DFT results

DFT-PBEsol predicts that a neutral P vacancy (next to 2 Al and 2 In) in In₂Al₃P₂As₃ (space group Cm, No. 8) (cell size N_atoms = 30) (remark: doubtful) has a net spin magnetic moment per cell of 0.229 Bohr magnetons and a maximum local spin moment of 0.014 Bohr magnetons.